Computed values

| Compound | Symmetry | Case | Theory | Mean outward shift of the defect site's first shell of neighbours [Å] | Largest shift of a host atom [Å] |
|---|---|---|---|---|---|
| LaMnFeSi2 | I-4m2 | neutral Si on the Mn site, periodic cell with 25 atoms | r2SCAN | 0.030 | 0.031 |
| K2AuBr4 | P4/mmm | neutral Au vacancy, periodic cell with 28 atoms | r2SCAN | 0.400 | 0.400 |
| Pt5SnSb | P4/mmm | neutral Sb vacancy, periodic cell with 28 atoms | r2SCAN | -0.070 | 0.070 |
| Sr3Pt4Al4 | I-42m | neutral Pt on the Al site, periodic cell with 33 atoms | r2SCAN | 0.023 | 0.264 |
| UPd5Al2 | Fmmm | neutral Al vacancy, 32-atom cell | PBEsol | -0.028 | 0.071 |
| CsNa2Bi | Pmmn | neutral Bi vacancy, periodic cell with 32 atoms | r2SCAN | 0.013 | 0.340 |
| Al7PAs6 | R3m | neutral Al-on-As antisite (site 5 of 6), 42-atom cell | r2SCAN | 0.104 | 0.203 |
| Sr2Zn3Al4Si | P-4m2 | neutral Si on the Zn site (4-fold site), periodic cell with 30 atoms | r2SCAN | -0.008 | 0.111 |
| Hf2Co12P7 | P-6 | neutral Co vacancy (site 1 of 4), periodic cell with 42 atoms | r2SCAN | -0.057 | 0.138 |
| HfIrCoAl | F-43m | neutral Ir vacancy, periodic cell with 32 atoms | r2SCAN | -0.076 | 0.182 |
| MnAu14Ge | Amm2 | neutral Au vacancy (site 4 of 7), periodic cell with 32 atoms | PBEsol | -0.062 | 0.179 |
| ZrTi3C2 | P-3m1 | neutral Ti vacancy, periodic cell with 36 atoms | r2SCAN | 0.143 | 0.152 |